According to PBEsol, HfNbSi4C6 (Cm) has a theoretical energy band gap of 0.00 eV.
At the v2-sregTM level, HfTiZn4Al6 (I-42m) shows a theoretical energy band gap of 0.00 eV.
According to optB86b-vdW, FeI3 (C2/m) has a theoretical energy band gap of 0.00 eV.
According to HSE06+D3, C2H8ClN5O (P-1) (pressurized to 6 GPa) has a theoretical energy band gap of 5.54 eV.